Computed values

compound	space group	system	method	calculated band gap [eV]
rhombohedral GeSi2N4	R3m, no. 160	-2.4% uniaxial strain parallel to [1-100]	HSE06@PBE	3.75
monoclinic CsRbZrBr3I3	C2, no. 5	-	PBE	1.86
monoclinic Sr4SbNbS8	C2/m, no. 12	-	PBE	0.00
Ta2WS6	Cm	-1% biaxial strain in the (001) plane	PBE+D3(BJ)	0.00
CsVMo2O8	P-3m1	+4.5% shear strain between [11-20] and [0001]	PBEsol	0.00
trigonal Hf2VN3	P-3m1, no. 164	-	r2SCAN	0.00
rutile FeF2	P42/mnm	-1% uniaxial strain along [100]	r2SCAN0	4.67
monoclinic SnSi4Ge5	Cm, no. 8	-	PBE+rVV10L	0.26